SnPdNiAu (No. 156), +2.4% biaxial strain in the (11-20) plane by GGA-PBEsol => strain component in the direction normal to (11-20) -4.274 %
SiGe (P63mc), -1.5% biaxial strain in the (11-20) plane by GGA-PBEsol => strain component in the direction normal to (11-20) 0.903 %
SrKCO3F (No. 187), +1% biaxial strain in the (11-20) plane by GGA-PBE => strain component in the direction normal to (11-20) -0.661 %
Ge6Si5C (P3m1), -2.4% biaxial strain in the (11-20) plane by GGA-PBEsol => strain component in the direction normal to (11-20) 1.528 %
4H-MnBaO3, -3% biaxial strain in the (11-20) plane by GGA-PBEsol (remark: not the ground state) => strain component in the direction normal to (11-20) 2.099 %
Co6WTa (No. 187), -0.75% biaxial strain in the (11-20) plane by GGA-PBEsol => strain component in the direction normal to (11-20) 0.587 %
alpha-NiS (P63/mmc), +2.4% biaxial strain in the (11-20) plane by GGA-PBEsol => strain component in the direction normal to (11-20) -3.057 %
hexagonal NiMg2, +2.4% biaxial strain in the (11-20) plane by GGA-PBE => strain component in the direction normal to (11-20) -1.623 %